Calculated properties

Crystal; Space group; Method; Result
Ti10Sn6Si; P-31m; r²SCAN; "Ti 3d contribution to N(EF) in states per eV per Ti atom 1.04; Sn 5s contribution to N(EF) in states per eV per Sn atom 0.003; Sn 5p contribution to N(EF) in states per eV per Sn atom 0.071; Si 3p contribution to N(EF) in states per eV per Si atom 0.095"
Sc4InGaC2; P-6m2; r²SCAN; "Sc 3d contribution to N(EF) in states per eV per Sc atom 0.32; In 5s contribution to N(EF) in states per eV per In atom 0.063; In 5p contribution to N(EF) in states per eV per In atom 0.92; Ga 4s contribution to N(EF) in states per eV per Ga atom 0.051; Ga 4p contribution to N(EF) in states per eV per Ga atom 0.40; C 2p contribution to N(EF) in states per eV per C atom 0.036"
BaRhAl2; Cmcm; r²SCAN; "Ba 5d contribution to N(EF) in states per eV per Ba atom 0.43; Rh 4d contribution to N(EF) in states per eV per Rh atom 0.39; Al 3p contribution to N(EF) in states per eV per Al atom 0.44"
La6Co13In; I4/mcm; r²SCAN; "La 5d contribution to N(EF) in states per eV per La atom 0.55; La 4f contribution to N(EF) in states per eV per La atom 0.063; Co 3d contribution to N(EF) in states per eV per Co atom 0.60; In 5s contribution to N(EF) in states per eV per In atom 0.012; In 5p contribution to N(EF) in states per eV per In atom 0.53"